According to PET-OMAD-S (machine-learned potential), orthorhombic Ga<sub>5</sub>Al<sub>2</sub>N<sub>7</sub> (Imm2, orthorhombic) (ordered Imm2 structure with 29% unlike-atom pairs) has a bulk elastic modulus of 184 GPa.
According to GW (G₀W₀@r2SCAN), monoclinic C<sub>10</sub>Br<sub>8</sub>N<sub>2</sub> (P2<sub>1</sub>/c, monoclinic) has a calculated lowest direct band-gap energy E<sub>dir</sub> of 4.654 eV.
At the HSE level, tetragonal HfTaGe (P4/nmm, tetragonal) (7.5 GPa) shows a calculated band gap of 0.0 eV.
At the HSE level, monoclinic Y<sub>4</sub>AsP<sub>2</sub>Se (P2/m, monoclinic) shows a bulk elastic modulus of 87 GPa.
According to HSE06+BSE, ilmenite-type MgGeO<sub>3</sub> (R-3, rhombohedral) has a refractive index at 589 nm including excitonic effects of 1.921. As measured, MgGeO3 (phase not stated) has a refractive index of 1.759 (at 589 nm, greatest principal value).
At the GGA-PBEsol level, orthorhombic ordered Rb<sub>0.5</sub>Na<sub>2.5</sub>As (Immm, orthorhombic) ((010)-plane biaxial strain: +1%, cell clamped out of plane) shows an energy difference ΔE with respect to the unstrained lattice of 0.338 meV atom⁻¹ and a direction-averaged in-plane stress σ<sub>ip</sub> (positive for tension) of 0.347 GPa.
At the GGA-PBEsol level, rhombohedral CuGaSi<sub>2</sub>O<sub>6</sub> (R3, rhombohedral) shows a mean atomic volume of 9 Å³ per atom.
At the rev-vdW-DF2 level, monoclinic MgSn<sub>2</sub>O<sub>3</sub> (C2/m, monoclinic) (-1% isotropic strain within the (001) plane) shows a directional harmonic mean hole mass ⟨1/m<sub>h</sub>*⟩⁻¹ of 1.127 m_0, an energy difference ΔE with respect to the unstrained lattice of 1.757 meV atom⁻¹ and a direction-averaged in-plane stress σ<sub>ip</sub> (positive for tension) of -1.397 GPa.
At the GGA-PBEsol level, monoclinic BaPd<sub>2</sub>S<sub>4</sub> (P2<sub>1</sub>/m, monoclinic) shows a mean atomic volume of 21 Å³ per atom.
At the HSE level, rhombohedral SrLa<sub>2</sub>SnO<sub>6</sub> (R3, rhombohedral) (+2% isotropic strain within the (0001) plane) shows a cell length a of 6.107 Å, a c-axis length of 14.90 Å, a density of 6.005 g/cm³, a mean NN distance of 2.197 Å, a shortest La–X distance (X in the first shell) of 2.351 Å and a distance from lanthanum to the furthest atom in its first coordination sphere of 2.656 Å.
At the mBJ level, anti-La2O3-type Mg<sub>3</sub>N<sub>2</sub> (-1.5% isotropic strain within the (11-20) plane) shows a CBM effective mass of 0.27 m_0.
At the r²SCAN level, Mg4HgSe5 (R-3m) shows a density of 5.429 g/cm³, a mean NN distance of 2.753 Å, a cell length a of 3.910 Å, a c-axis length of 48.01 Å and a mean Se-site bond distance (CN = 6) of 2.768 Å.
According to sX-LDA, hexagonal BaHgP (P6<sub>3</sub>/mmc, hexagonal) has a calculated band gap of 0.0 eV.
At the mTASK level, orthorhombic Al<sub>2</sub>PN (Amm2, orthorhombic) shows a median of the energy distribution of optical transitions of 6.574 eV.
According to PBEsol+DMFT, rhombohedral NiSbSn (R-3m, rhombohedral) (-0.5% isotropic strain within the (0001) plane) has a largest paramagnetic-state d-shell local moment at long times of 0.049 Bohr magnetons, a maximum short-time (τ = 0) d-shell moment of 0.959 Bohr magnetons and a quasi-particle mass in units of the bare band mass of 1.141.
At the rev-vdW-DF2 level, cubic Pt<sub>3</sub>Si (Pm-3m, cubic) shows an E<sub>f</sub> of -0.3 eV atom⁻¹. In experiments on Pt3Si (phase not stated), the formation enthalpy is -211 kJ/mol, or -0.546 eV/atom (298 K).
At the GGA-PBEsol level, trigonal MgPd<sub>3</sub>Cu<sub>2</sub> (P-3m1, trigonal) (+3% isotropic strain within the (10-10) plane) (remark: doubtful: the k-mesh, or the interpolation on it, may be too coarse) shows an electronic density of states near the Fermi level (within about 0.2 eV) of 0.227 states/eV per atom.
At the r²SCAN level, cubic SnHg<sub>3</sub>S<sub>4</sub> (P-43m, cubic) shows a mean atomic volume of 28 Å³ per atom.
According to SevenNet-l3i5 (machine-learned potential), rhombohedral Cd<sub>5</sub>Hg<sub>2</sub>S<sub>7</sub> (R3m, rhombohedral) has an E<sub>f</sub> of -0.5 eV atom⁻¹.
According to HSE, tetragonal GaBN<sub>2</sub> (P-4m2, tetragonal) (+2% uniaxial deformation along [110], cell otherwise fixed) has a calculated lowest direct band-gap energy E<sub>dir</sub> of 4.751 eV, an energy difference ΔE with respect to the unstrained lattice of 4.495 meV atom⁻¹ and a uniaxial stress (tension positive) of 8.674 GPa.
According to GGA-PBEsol, trigonal WTiSi<sub>2</sub>C<sub>4</sub> (P3m1, trigonal) (ordered P3m1 structure with 40% unlike-atom pairs) (remark: doubtful: the average over energy may be far from the value at the Fermi level itself, and can even change the other way) has an electronic density of states near the Fermi level (within about 0.4 eV) of 0.271 states/eV per atom.
At the SevenNet-l3i5 (machine-learned potential) level, rhombohedral ordered Hg<sub>0.8</sub>Zn<sub>0.2</sub>Se (R-3m, rhombohedral) (remark: without LO-TO splitting) shows a highest Γ-point phonon frequency of 140 cm⁻¹.
At the r²SCAN level, tetragonal Fe<sub>6</sub>CoSi<sub>7</sub> (P4/mmm, tetragonal) shows a magnetic moment of 0.1 μ_B/atom.
At the LDA level, PbNbF6 (Fm-3m) shows an E<sub>f</sub> of -2.9 eV atom⁻¹.
At the SOGGA11 level, triclinic C<sub>10</sub>H<sub>12</sub>P<sub>2</sub>O<sub>4</sub> (P-1, triclinic) (1 GPa) shows a CBM effective mass of 2.09 m_0.
According to WC, rhombohedral Cd<sub>3</sub>HgS<sub>2</sub>Te<sub>2</sub> (R3m, rhombohedral) has a calculated band gap of 0.0 eV.
At the LDA level, monoclinic InGa<sub>2</sub>AlAs<sub>4</sub> (Pm, monoclinic) (-1.5% [100] uniaxial strain) (remark: doubtful: the gap is so narrow that the bands may be crossed or inverted) shows a calculated lowest direct band-gap energy E<sub>dir</sub> of 0.144 eV.
According to PET-OMAD-S (machine-learned potential), orthorhombic Nb<sub>2</sub>PtPd<sub>3</sub> (Pmm2, orthorhombic) has a polycrystalline shear modulus in the Voigt-Reuss-Hill approximation of 86.41 GPa, a Hill Young's modulus E<sub>H</sub> of 228.2 GPa, an isotropic Poisson ratio (VRH) of 0.321, a longitudinal sound speed in the polycrystalline material of 5.088 km s⁻¹, an isotropic aggregate V<sub>S</sub> of 2.614 km s⁻¹ and a θ<sub>D</sub>^el of 350.9 K.
At the r²SCAN level, Ti5Pb3 (P63/mcm) (+2.4% uniaxial strain along [0001]) shows an avg. transverse strain ε<sub>T</sub> of -0.357 %.
At the revTPSS level, tetragonal FePdSb (P4/nmm, tetragonal) shows a magnetic moment of 0.9 μ_B/atom.
According to HSE, monoclinic Pb<sub>6</sub>CdSnSe<sub>8</sub> (P2/m, monoclinic) (-1.5% [100] uniaxial strain) has a cell length a of 7.363 Å, a b-axis length of 4.325 Å, a c-axis length of 14.33 Å, a density of 7.772 g/cm³, a mean NN distance of 2.981 Å and a shortest Se–X distance (X in the first shell) of 2.892 Å.
At the N12 level, tetragonal ZrMn<sub>2</sub>Zn<sub>3</sub> (P4/mmm, tetragonal) (-2% isotropic strain within the (001) plane) shows a mean atomic volume of 15 Å³ per atom.